trigonal LaAl2Si2 (P-3m1) | r²SCAN | density 3.80 g/cm³ | energy above competing phases -6 meV/atom | cohesive energy 4.55 eV/atom | states at Fermi level 0.36 per eV per atom
cubic Ni24Pt5 (I-43m) | r²SCAN | density 11.89 g/cm³ | energy above competing phases 73 meV/atom | cohesive energy 4.82 eV/atom | states at Fermi level 1.20 per eV per atom
tetragonal Sc4TiN5 (I4/m) | r²SCAN | density 4.54 g/cm³ | energy above competing phases 7 meV/atom | cohesive energy 6.60 eV/atom | states at Fermi level 0.17 per eV per atom
monoclinic CaZrSi2O7 (C2) | r2SCAN+rVV10 | density 3.67 g/cm³ | energy above competing phases 14 meV/atom | cohesive energy 6.83 eV/atom; vs expt.: density 3.624 g/cm³ (gittinsite, calculated from cell, X-ray)
trigonal CaAs2O6 (P-31m) | r2SCAN+rVV10 | density 4.64 g/cm³ | energy above competing phases -84 meV/atom | cohesive energy 4.83 eV/atom
orthorhombic LiBiSnTe3 (Imm2) | r2SCAN+rVV10 | density 6.57 g/cm³ | energy above competing phases 22 meV/atom | cohesive energy 3.01 eV/atom | states at Fermi level 0.03 per eV per atom
FeAlSi (P4mm) | r²SCAN | density 4.51 g/cm³ | energy above competing phases 103 meV/atom | cohesive energy 4.48 eV/atom | states at Fermi level 0.35 per eV per atom
cubic iron monosilicide (Pm-3m) | r²SCAN | density 6.87 g/cm³ | energy above competing phases 7 meV/atom | cohesive energy 4.94 eV/atom | states at Fermi level 0.13 per eV per atom; vs expt.: FeSi (P213): density 6.1 g/cm³
monoclinic CaMnB2O5 (P21/c) | r2SCAN+U | density 3.34 g/cm³ | energy above competing phases -1 meV/atom
cubic Tb6DyTe8 (Fm-3m) | r2SCAN+rVV10 | density 7.73 g/cm³ | energy above competing phases 10 meV/atom | states at Fermi level 0.38 per eV per atom
hexagonal mercury(II) oxide (P63mc) | r²SCAN | density 10.32 g/cm³ | energy above competing phases 177 meV/atom | cohesive energy 1.88 eV/atom | states at Fermi level 0.05 per eV per atom; vs expt.: HgO (Pnma): cohesive energy 401.32 kJ/mol (enthalpy of atomisation at 298.15 K); HgO (montroydite, Pnma): density 11.23 g/cm³ (298 K)
Y3ZrN4 (Cmmm) | r²SCAN | density 6.21 g/cm³ | energy above competing phases 6 meV/atom | cohesive energy 6.62 eV/atom | states at Fermi level 0.15 per eV per atom
monoclinic ScGe3Te6 (P21/m) | r2SCAN+rVV10 | density 5.85 g/cm³ | energy above competing phases 87 meV/atom | cohesive energy 3.46 eV/atom | states at Fermi level 0.16 per eV per atom
CdSc2Se4 (Fd-3m) | r²SCAN | density 4.80 g/cm³ | energy above competing phases -4 meV/atom | cohesive energy 4.38 eV/atom
tetragonal lithium aluminum disulfide (I-42d) | r²SCAN | density 2.06 g/cm³ | energy above competing phases -87 meV/atom | cohesive energy 4.24 eV/atom
tetragonal NaAu4In2 (I4/mmm) | r²SCAN | density 12.09 g/cm³ | energy above competing phases 54 meV/atom | cohesive energy 3.05 eV/atom | states at Fermi level 0.31 per eV per atom
monoclinic SbAsTe3 (P21/m) | r2SCAN+rVV10 | density 6.18 g/cm³ | energy above competing phases 14 meV/atom | cohesive energy 2.73 eV/atom
cubic Sr2AuSb (Fm-3m) | r2SCAN+rVV10 | density 6.82 g/cm³ | energy above competing phases 16 meV/atom | cohesive energy 3.68 eV/atom
orthorhombic TmPdGa (Pnma) | r²SCAN | density 10.14 g/cm³ | energy above competing phases -42 meV/atom | states at Fermi level 0.51 per eV per atom
hexagonal Sr2Au6Ge3 (P-62m) | r²SCAN | density 10.90 g/cm³ | energy above competing phases 22 meV/atom | cohesive energy 3.72 eV/atom | states at Fermi level 0.42 per eV per atom
monoclinic Sb4O5Cl2 (P21/c) | r2SCAN+rVV10 | density 4.98 g/cm³ | energy above competing phases -5 meV/atom | cohesive energy 3.95 eV/atom; vs expt.: density 5.01 g/cm³
orthorhombic AgCrSnSe2S2 (Imm2) | r²SCAN | density 5.34 g/cm³ | energy above competing phases 12 meV/atom | cohesive energy 3.54 eV/atom
orthorhombic Ti2TaSn (Cmcm) | r²SCAN | density 9.17 g/cm³ | energy above competing phases -7 meV/atom | cohesive energy 5.41 eV/atom | states at Fermi level 0.86 per eV per atom
monoclinic CoV2Se4 (C2/m) | r²SCAN | density 5.99 g/cm³ | energy above competing phases 19 meV/atom | cohesive energy 4.25 eV/atom